| Formula | Space group | Case | Functional | Remark | Result |
|---|---|---|---|---|---|
| SrZnGa | P63/mmc | - | DFT (PBEsol) | doubtful: it relaxed to a cell whose proportions differ from the given one's by over 8% | computed band gap 0.00 eV |
| (11-20)-oriented Ga2In2PSb3 surface | #156 | film 6.5 angstroms in thickness | r2SCAN+D3(BJ)-ATM | - | surface energy 0.56 J/m2 |